Task: estimate the r²SCAN result for cubic MgTaMn4 (space group No. 216).
Answer: mean atomic spin moment of manganese including its induced spin density 2.23 Bohr magnetons

Task: estimate the r2SCAN+U result for Cu2NiO4 (space group Fdd2).
Answer: mean atomic spin moment of nickel including its induced spin density 2 Bohr magnetons

Q: What does r2SCAN+U give for triclinic MnInF6 (space group No. 2)?
A: The mean atomic spin moment of manganese including its induced spin density is 4 Bohr magnetons.

Q: What does r2SCAN+rVV10 give for monoclinic Mn2PtSe6 (space group No. 12)?
A: The mean atomic spin moment of manganese including its induced spin density is 3 Bohr magnetons.

Task: estimate the r²SCAN result for RuTa2O7F (space group Cmmm).
Answer: mean atomic spin moment of ruthenium including its induced spin density 2.31 Bohr magnetons

Task: estimate the r²SCAN result for AlVO3 (space group P-1).
Answer: mean atomic spin moment of vanadium including its induced spin density 1.9 Bohr magnetons

Task: estimate the r²SCAN result for triclinic Ba2BiIrO6 (space group No. 2).
Answer: mean atomic spin moment of iridium including its induced spin density 2 Bohr magnetons

Task: estimate the r2SCAN+U result for PbCuVO4(OH) (space group Pnma).
Answer: mean atomic spin moment of copper including its induced spin density 1 Bohr magnetons

Q: What does r²SCAN give for trigonal SrBiRuO6 (space group No. 163)?
A: The mean atomic spin moment of ruthenium including its induced spin density is 2.8 Bohr magnetons.

Task: estimate the r2SCAN+U result for monoclinic HfVSi2O7 (space group No. 5).
Answer: mean atomic spin moment of vanadium including its induced spin density 3 Bohr magnetons

Task: estimate the r2SCAN+U+rVV10 result for monoclinic MnAlCl5 (space group No. 15).
Answer: mean atomic spin moment of manganese including its induced spin density 5 Bohr magnetons

Q: What does r²SCAN give for Sr2LaRuO6 (space group P21/c)?
A: The mean atomic spin moment of ruthenium including its induced spin density is 3 Bohr magnetons.